Simulation summary

At the r2SCAN+rVV10 level, Hg3Tl6Se2S in C2/m shows a states at the Fermi level per eV per atom of its element (Hg 5d) of 0.00, a states at the Fermi level per eV per atom of its element (Tl 6s) of 0.013, a states at the Fermi level per eV per atom of its element (Tl 6p) of 0.048, a states at the Fermi level per eV per atom of its element (Se 4p) of 0.020 and a states at the Fermi level per eV per atom of its element (S 3p) of 0.023.

According to r2SCAN, Ni2IrSb in P4/mmm has a states at the Fermi level per eV per atom of its element (Ni 3d) of 0.64, a states at the Fermi level per eV per atom of its element (Ir 5d) of 0.43, a states at the Fermi level per eV per atom of its element (Sb 5s) of 0.010 and a states at the Fermi level per eV per atom of its element (Sb 5p) of 0.15.

At the r2SCAN level, Sc2Hf3Si4 in P21/c shows a states at the Fermi level per eV per atom of its element (Sc 3d) of 0.81, a states at the Fermi level per eV per atom of its element (Hf 5d) of 0.95 and a states at the Fermi level per eV per atom of its element (Si 3p) of 0.11.

At the r2SCAN level, Mg3Ni6Si5 in Pmmn shows a states at the Fermi level per eV per atom of its element (Ni 3d) of 0.58 and a states at the Fermi level per eV per atom of its element (Si 3p) of 0.47.

At the r2SCAN level, VMo2CoP4 in P-3m1 shows a states at the Fermi level per eV per atom of its element (V 3d) of 1.05, a states at the Fermi level per eV per atom of its element (Mo 4d) of 0.54, a states at the Fermi level per eV per atom of its element (Co 3d) of 0.67 and a states at the Fermi level per eV per atom of its element (P 3p) of 0.13.

At the r2SCAN level, NbRu2Ir in P4/mmm shows a states at the Fermi level per eV per atom of its element (Nb 4d) of 0.48, a states at the Fermi level per eV per atom of its element (Ru 4d) of 1.10 and a states at the Fermi level per eV per atom of its element (Ir 5d) of 0.60.

According to r2SCAN, Ba2Mg4Sn3Bi in P-4m2 has a states at the Fermi level per eV per atom of its element (Ba 5d) of 0.085, a states at the Fermi level per eV per atom of its element (Sn 5s) of 0.014, a states at the Fermi level per eV per atom of its element (Sn 5p) of 0.34, a states at the Fermi level per eV per atom of its element (Bi 6s) of 0.036 and a states at the Fermi level per eV per atom of its element (Bi 6p) of 0.25.

At the r2SCAN level, SrCu2Al2 in P4/nmm shows a states at the Fermi level per eV per atom of its element (Sr 4d) of 0.62, a states at the Fermi level per eV per atom of its element (Cu 3d) of 0.10 and a states at the Fermi level per eV per atom of its element (Al 3p) of 0.63.